DFT results

r²SCAN run on monoclinic BaCu2Ga2 (C2/c) finished: optical reflectivity R at 450 nm = 48 %, optical reflectivity R at 550 nm = 53 %, optical reflectivity R at 633 nm = 53 %, optical reflectivity R at 650 nm = 54 %
r²SCAN run on monoclinic Mo2Pd3Pt4 (C2/m) (remark: metallic, and in good metals electrons carry most of the heat) finished: bulk-to-shear modulus ratio = 2.37, P-wave velocity VP = 5.06 km/s, transverse sound velocity = 2.63 km/s, average sound speed v_avg = 2.94 km/s, Debye temperature θD = 355 K, κ_min = 0.94 W/(m·K)
r²SCAN run on monoclinic La4CoAg (C2/c) finished: average net Bader charge per La atom = 0.74 e, average net Bader charge per Co atom = -1.43 e, average net Bader charge per Ag atom = -1.54 e
r²SCAN run on trigonal TlAgZrF6 (P312) finished: Tl 6s electron count per atom (filled states) = 1.9, DOS-weighted average of E − E_VBM over occupied Tl 6s states = -2.23 eV, Tl 6p electron count per atom (filled states) = 0.3, DOS-weighted average of E − E_VBM over occupied Tl 6p states = -3.99 eV, Ag 4d electron count per atom (filled states) = 10, DOS-weighted average of E − E_VBM over occupied Ag 4d states = -0.49 eV
r²SCAN+rVV10 run on Tl3Mn2HfTe6 (C2/m) finished: Tl 6s electron count per atom (filled states) = 1.9, centroid of the occupied Tl 6s PDOS (EF = 0) = -5.17 eV, Tl 6p electron count per atom (filled states) = 1.1, Mn 3d electron count per atom (filled states) = 5.4, centroid of the occupied Mn 3d PDOS (EF = 0) = -3.44 eV, Hf 5d electron count per atom (filled states) = 2.7
r²SCAN+rVV10 run on CsSr2PaS5 (Immm) finished: splitting of the top two valence bands = 0.33 eV
r²SCAN run on orthorhombic Ba4Zn3Ga (Pmm2) finished: Ba 5p electron count per atom (filled states) = 6.0, centroid of the occupied Ba 5p PDOS (EF = 0) = -14.34 eV, Zn 3d electron count per atom (filled states) = 10, centroid of the occupied Zn 3d PDOS (EF = 0) = -7.24 eV, Ga 4s electron count per atom (filled states) = 1.7, centroid of the occupied Ga 4s PDOS (EF = 0) = -5.90 eV
r²SCAN run on cubic Ti6GaSb (Pm-3), 121Sb Mössbauer resonance finished: Sb Mössbauer shift δ (w.r.t. InSb) = 2.85 mm/s, Sb quadrupole coupling constant = 0.14 mm/s, Vzz at the Sb nucleus = -0.32 ×10²¹ V/m², antimony electric field gradient (EFG) asymmetry parameter = 0.03